F on O's site next to Zr on Hf's site in HfO2 (Pca21) (charge 0, spin 1/2, on the O site with 3 Hf at a mean 2.10 Å, about C1 symmetry, nucleus: O with 2 Hf at 2.01 to 2.09 Å and 1 Zr at 2.20 Å, 2.2 Å from the atom with the most spin) was studied in r2SCAN on HSE06 geometries (remark: the electron may be partly the host's own; in a test radical the isotropic part was over 25% off the all-electron value), where its ¹⁷O hyperfine coupling (A_xx + A_yy + A_zz)/3 equals -9.29 MHz and its anisotropic ¹⁷O hyperfine coupling constant b (A∥ = a + 2b) equals -4.50 MHz.
A Zn atom (bonded to 4 O; 2.21 Å from the defect) at interstitial H (charge -1; as a hydroxyl; nearest metals Zn at 2.2 Å, Ga at 2.2 Å, In at 2.7 Å, Zn at 2.8 Å and Ga at 3.1 Å) in a-InGaZnO (In:Ga:Zn = 1:2:1) was studied in HSE06 on r2SCAN geometries (remark: such values missed their lab check; a learned potential made the glass; metals trap two of the electrons, and in HSE06 such forms are almost never as stable as charge +1; the sign means little, as η is near 1), where its ⁶⁷Zn quadrupole coupling C_Q (eQV_zz/h) equals -15.9 MHz.
Within optB88-vdW//rev-vdW-DF2, the reaction SiHCl3* → SiHCl2* + Cl* on Si-terminated tetragonal MoSi2(112) precovered with 1.8 C6H6 per nm² (1.65 nm² cell) (remark: the same calculation in rev-vdW-DF2 missed its lab check on clean surfaces' barriers; an adsorbed state may be short-lived; a lower path may have been missed; the saddle is mainly another motion than the bond's breaking) is found to have a reverse barrier referenced to the products adsorbed separately of 1.45 eV.
Within r2SCAN+rVV10, the reaction Si-Si + H2S → Si-SH + H-Si of one molecule with one Si-Si bond in hydrogenated amorphous Si network (H12Si108) in which 10% of the atoms are H (one bond chosen as typical (2.29 Å), attacked Si coordinated by 1 H and 3 Si, leaving Si by 4 Si, angles to the bond 103°, 113°, 123°) (remark: not checked against measurements; a learned potential made the glass; some cells of the glass have a lower form) is found to have an E(pre-reaction complex) − E(empty glass) − E(free molecule) of 0.30 eV.
The reaction O-H* + GaI3 → O-GaI2* + HI (first ligand exchange) on hydroxylated β-Ga2O3(010), with 5.8 terminal OH and 5.8 bridging OH per nm² (1.37 nm² cell) was studied in r2SCAN+rVV10, where its ΔE_ZPE of the intrinsic activation barrier (adsorbed state → TS) equals -0.17 eV, its difference in zero-point energy between the transition state and the separated reactants equals -0.14 eV, its zero-point vibrational energy (ZPVE) correction to the adsorption energy of the reactant before it reacts equals 0.02 eV and its ΔE_ZPE of the overall reaction, from separated reactants to separated products equals -0.14 eV.
Within r2SCAN+rVV10//rev-vdW-DF2, CH2OH on CH2CHCH2/Ir(211) at a precoverage of 1.8 CH2CHCH2/nm² (periodic surface cell of 1.09 square nanometres) (remark: the same calculation in rev-vdW-DF2 missed its lab check on clean surfaces) is found to have a formation energy relative to CH4(g), H2O(g) and H2(g) of 0.36 eV.
An O atom (bonded to 4 In; 2.50 Å from the defect) at an O vacancy with one H 6.0 Å away (charge -1; as H on metal; the missing O was bonded to 1 In and 2 Ga; the metals nearest to the vacant site are In at 2.0 Å, Zn at 2.3 Å, Ga at 2.5 Å, Ga at 3.0 Å and In at 3.1 Å) in a-InGaZnO (In:Ga:Zn = 2:3:1) was studied in r2SCAN meta-GGA (remark: such values missed their lab check; a learned potential made the glass; it may ionize in a larger cell; metals trap two of the electrons, and in HSE06 such forms are almost never as stable as charge +1), where its ¹⁷O quadrupole coupling constant (C_Q) equals 2.13 MHz and its asymmetry parameter of the nuclear quadrupole interaction equals 0.66.
An O atom (neighbours Ga at 1.82 Å (which has 4 O), Ga at 1.83 Å (4 O), Zn at 1.97 Å (4 O)) in a-InGaZnO (In:Ga:Zn = 1:3:2) (undefected host, quenched structure no. 5, broadening width 1 eV, energies corrected to reproduce the experimental peak in ZnO) was studied in r2SCAN with a full core hole (remark: such values missed their lab check; a learned potential made the glass), where its onset energy of the oxygen K-edge NEXAFS spectrum at the 0.25 Mb level equals 533.06 eV, its normalized first moment of the O K-edge XAS spectrum over 528–548 eV equals 538.82 eV, its O K-edge NEXAFS peak position (1st of 2) equals 535.7 eV and its O K-edge XAS peak position (peak 2 of 2) equals 545.9 eV.
perovskite SrZrO3 with 1 Mg for Zr and 2 Ta for Zr in 8 formula units (lowest arrangement found, stress-free, space group P-1) was studied in DFT (PBEsol) (remark: not checked against measurements), where its lowest zone-center optical phonon frequency of the 40-atom cell without LO-TO splitting equals 66 cm⁻¹ and its highest optical phonon frequency at q = 0 (40-atom cell, no non-analytical correction) equals 811 cm⁻¹.
Within r2SCAN meta-GGA, an O atom (neighbours Ga at 1.91 Å (which has 6 O), Zn at 1.99 Å (5 O), In at 2.10 Å (6 O)) in amorphous In-Ga-Zn oxide (In:Ga:Zn = 1:4:1) (defect-free, quenched sample 4) (remark: not checked against measurements; a learned potential made the glass) is found to have an O 1s BE shift (initial state only) vs. mean O BE of the defect-free film of -0.86 eV.
the gas-phase ligand exchange Ta(C2H5)F4 + Zn(C2H5)2 → Ta(C2H5)2F3 + Zn(C2H5)F was studied in collision-limit rate theory on PBE0-D3(BJ)//ωB97X-D3(BJ) (remark: not checked against measurements; no saddle was found, and the real rate may be far lower; one step's saddle wasn't found in DFT), where its upper bound on log10 k_HPL at 100 °C (k in cm³/molecule/s) equals -18.0, its upper bound on log10 k_HPL at 200 °C (k in cm³/molecule/s) equals -16.2, its upper bound on log10 k_HPL at 300 °C (k in cm³/molecule/s) equals -15.0 and its upper bound on log10 k_HPL at 400 °C (k in cm³/molecule/s) equals -14.2.
Within HSE06 hybrid DFT, missing O atom near the interface of amorphous ZrO2 with amorphous SiO2 (z = 1.4 Å into a-SiO2 (z = 0 at interface 2), bonding neighbors: 2 Si, 1 Zr) (remark: one site in one model) is found to have a net spin magnetic moment in charge state 0 of 0.00 μB and a min. Si-Zr distance across vacancy (charge state 0) of 2.90 Å.
Within DFT-LDA, m-Hf0.5Zr0.5O2 (space group P21/c) with substitutional Y at 12.5% of cation sites and F at 6.25% of anion sites (fully relaxed, single Hf14Zr14Y4O60F4 SQS) (remark: not checked against measurements) is found to have an orientationally averaged ε_∞ of 4.87.
Within HSE06 on r2SCAN geometries, an extra Ga atom in densified amorphous SiO2 (charge +2, Fermi level at mid-gap, mean over cells' lowest sites) (remark: not checked against measurements; the glass is a bond-switching model) is found to have an E_sol (ref. free Ga atom) of 0.60 eV.
Within r2SCAN meta-GGA, an Al vacancy in rhombohedral lanthanum aluminum oxide (#167) (total magnetic moment 1 μB for q = 0 and 0 μB for q = -1) (remark: the same atoms are lower as another defect; one charge is never the lowest (negative U); the spin is unsure; from an extrapolated curve; such barriers missed their lab check, and real ones can be far lower) is found to have a Marcus-theory energy barrier to electron capture, initial charge 0 of 1.70 eV, a ΔE_b for hole capture, q = -1 (classical, from potential energy curves along the configuration coordinate) of 0.07 eV and a Marcus-theory energy barrier to hole capture, initial charge -1 of 0.10 eV.
the reaction Rh(EtCp)(CO)2* → Rh(CO)2* + (EtCp)* on Rh(111) precovered with 5.7 NH per nm² (periodic surface cell of 1.57 square nanometres) was studied in harmonic transition-state theory on RPBE//rev-vdW-DF2 (remark: DFT didn't follow the whole path; may be too fast, as any rise to the separated fragments isn't counted), where its log10 k_fwd (s⁻¹) at 200 °C equals -8.1, its log10 k_fwd (s⁻¹) at 300 °C equals -4.5, its log10 k_fwd (s⁻¹) at 400 °C equals -2.0 and its base-10 logarithm of the reaction probability per incident gas molecule at 300 °C, if not blocked by the layer equals -22.8.
Within ωB97X-D3(BJ), the saddle point for the gas-phase GeH3NH2 + NH3 → GeH2(NH2)2 + H2 protonolysis reaction (on the singlet surface) is found to have a H–H bond-forming distance of 1.20 Å and a MBO of the forming H–H bond of 0.47.
Within HSE06 on r2SCAN geometries, a Ga atom (bonded to 4 O; 2.72 Å from the defect) at interstitial H (charge -1; as a hydroxyl; nearest metals Ga at 2.5 Å, Zn at 2.5 Å, Ga at 2.6 Å, Ga at 2.7 Å and Ga at 2.9 Å) in amorphous oxide of Ga and Zn in the atomic ratio 5:1 (remark: such values missed their lab check; a learned potential made the glass; metals trap two of the electrons) is found to have a nuclear quadrupole coupling constant C_Q of ⁷¹Ga of -17.6 MHz.
The reaction Ta-N + HBr → Ta-Br + H-N of one molecule with one Ta-N bond in glassy Ta3N5 (post-reaction structure, one 2 Å bond selected for a low transition state, 5 N on the attacked Ta, 3 Ta on the leaving N, angles to that bond at N of 113° and 137°) was studied in r2SCAN+rVV10 (remark: a learned potential made the glass; other bonds change too; the molecule splits at another bond first; the attacked bond doesn't fully break), where its internuclear distance r between the attacked tantalum and the leaving nitrogen equals 2.17 Å, its distance of the molecule's bromine atom from the attacked tantalum atom equals 3.09 Å, its separation of the migrating hydrogen from the molecule-derived bromine equals 2.84 Å and its distance between the leaving N and the transferred H equals 1.05 Å.
Within HSE06 hybrid DFT, N on O's site next to a vacancy of Al in theta-Al2O3 (C2/m) (charge -1, spin 1/2, on the Al site with 4 O at a mean 1.77 Å and the O site with 3 Al at a mean 1.79 Å, about C1 symmetry, nucleus: Al with 3 O at 1.74 to 1.78 Å and 1 N at 1.89 Å, 1.89 Å from the atom with the most spin) (remark: this charge is never the stable one; the isotropic part lacks core polarization) is found to have a ²⁷Al Fermi contact coupling A_iso of -15.8 MHz and a ²⁷Al anisotropic hyperfine constant b (A∥ = a + 2b) of 2.28 MHz.
Within ωB97M-V/SMD//B3LYP-D4, the aqueous cleavage of the Si-O bond of Si-OH at a corner of the cube Si8O12, whose other corners bear H (a cluster model of SiO2) by OH⁻ (3 extra explicit H2O, [etchant] = 1 M, associative pathway) (remark: this method missed its lab check; the change with temperature is unreliable) is found to have a Gibbs free energy barrier at 80 °C (largest rise from the reactants or any preceding minimum) of 66.3 kJ/mol and a log10 of the reaction rate per bond in 1/s from the Eyring equation at 80 °C with 1 M etchant of 3.1.
the third transition state in the aqueous cleavage of the Si-H bond of SiH(GeH3)2-H (a cluster model of SiGe) by OH⁻ with N(CH3)4⁺ (3 further explicit waters, etchant at 1 mol/L, its parts already together, associative path; at this point: H transfer) was studied in B3LYP-D4/C-PCM, where its silicon–hydrogen separation along the bond to the leaving group equals 3.452 Å and its unsigned wavenumber of the imaginary mode equals 677 cm⁻¹.
Within PW6B95-D3(BJ)//ωB97X-D3(BJ), the gas-phase ligand exchange Sn(CH3)4 + Zn(C2H5)2 → Sn(C2H5)(CH3)3 + Zn(C2H5)(CH3) (remark: not checked against measurements) is found to have an enthalpy change from reactants to products at 298 K of -7.8 kJ/mol.
Within harmonic transition-state theory on optB88-vdW//rev-vdW-DF2, H atom transfer from adsorbed CH3CHCHC(CH3)O to the Al-terminated Ni2Al3(10-11) surface, leaving CH3CCHC(CH3)O* (remark: the same calculation in rev-vdW-DF2 missed its lab check on barriers) is found to have a log10 k_fwd (s⁻¹) at 200 °C of -1.6, a log10 k_fwd (s⁻¹) at 300 °C of 0.9, a log10 k_fwd (s⁻¹) at 400 °C of 2.7, a log10 of the reverse reaction rate per site in s⁻¹ at unit coverages and 300 °C of 3.1 and a log10 of the reactive sticking coefficient at 300 °C of 0.0.
an extra Mo atom in amorphous MgAl2O4 (mean over cells' lowest sites) was studied in r2SCAN+rVV10 on r2SCAN geometries (remark: not checked against measurements; a learned potential made the glass), where its transition level ε(4+/3+) measured from the VBM equals 1.52 eV, its transition level ε(3+/2+) measured from the VBM equals 2.43 eV, its transition level ε(2+/+) measured from the VBM equals 2.76 eV and its transition level ε(+/0) measured from the VBM equals 3.56 eV.
Within rev-vdW-DF2, N2O* → NO* + N* on Ru(0001) with 2.9 trimethylenemethane units per nm² preadsorbed (1.02 nm² cell, tmm: trimethylenemethane) (remark: not checked against measurements) is found to have a reaction energy with each species adsorbed separately of -2.04 eV.
An ordered monolayer of the phosphonic acid C12H11O3P (R-PO(OH)2 → RPO3H* + ½ H2, R = biphenyl-4-yl) on bare Co(0001) surface (Γ = 4.76 molecules nm⁻², 2/cell) was studied in optB88-vdW on rev-vdW-DF2 geometries (remark: not checked against measurements; noisy by about 0.05 eV), where its WF of the uncoated surface equals 5.23 eV.
Within ωB97M-V/SMD//B3LYP-D4, the first intermediate in the aqueous cleavage of the Si-N bond of Si(OH)F2-NHSiH3 (a cluster model of silicon nitride) by HF with H3PO4 (3 further explicit waters, etchant at 1 mol/L, its parts already together, associative path; at this point: adduct) is found to have a WBI of the Si–N bond to the leaving group of 0.69, an intrinsic atomic orbital partial charge on the central silicon atom of 1.96 e and a leaving N atom charge (IAO) of -1.16 e.
Within r2SCAN+rVV10, the ligand transfer F* + AlF(CH3)2 → CH3* + AlF2(CH3), which hands CH3 to a top Si atom (originally bonded to 3 O and 1 F) on crystalline SiO2 in the α-cristobalite form, (101) face, with 4.9 F atoms/nm² (in-plane supercell area: 1.63 nm2) is found to have a C-Si separation at the saddle point (bond formed in the reaction) of 2.21 Å, an Al-F separation at the saddle point (bond formed in the reaction) of 1.83 Å, a r(Al-C) at the TS, bond broken of 2.05 Å, a r(F-Si) at the TS, bond broken of 1.74 Å and a lower bound on the magnitude of the transition-state imaginary frequency of 53 cm⁻¹.
missing O atom near the interface of amorphous HfO2 with amorphous Al2O3 (3.0 Å deep in the a-HfO2 layer measured from interface 1, bonded to 3 Hf) was studied in HISS (remark: one site in one model; not converged with the cell's size; a lower structure may be missing; the same calculation in HSE06 missed its lab check), where its Fermi level above the amorphous HfO2 VBM at which charge states +2 and 0 have equal formation energy equals 4.64 eV.
Within r2SCAN on r2SCAN+rVV10 geometries, a C atom (in C12H10Co2O6; bonded to O and Co; one of 4 alike) of reacted dicobalt hexacarbonyl tert-butylacetylene (rearranged) on bare Al(111) (coverage 0.91 per nm²) (remark: other products may be lower) is found to have an initial-state Bader charge of C (no core hole) of 0.87 e, a Bader atomic charge q(C) in the core-hole final state, hole charge counted of 0.22 e, a Bader electrons gained by the adsorbate upon core-hole creation (overestimates the charge transfer) of 0.85 and a spread of the C 1s initial-state shifts across like atoms (highest minus lowest) of 0.05 eV.
(Zn, Nb) co-doped BaTiO3 perovskite (1 Zn and 2 Nb on Ti sites per 8 f.u.) (Cm symmetry, lowest in energy of the configurations tested, zero-stress cell, axes a_pc ≤ b_pc ≤ c_pc, single domain at constant strain and 0 K) was studied in r2SCAN+rVV10 with PBEsol's Born charges and ε∞ (remark: this method missed its lab check; the cell is polar, so this may be a frozen ferroelectric's response), where its a-axis relative permittivity between −1 and +1 MV/cm equals 103, its field-induced polarization along a at 1 MV/cm (stiffer sense) equals 6.39 μC cm⁻², its energy-storage density W at E = 1 MV/cm (E ∥ a, stiffer sense) equals 2.78 J/cm³, its field-induced polarization along a at 1 MV/cm (softer sense) equals 11.61 μC cm⁻² and its a-axis stored energy density U at 1 MV/cm for the softer polarity equals 5.05 J/cm³.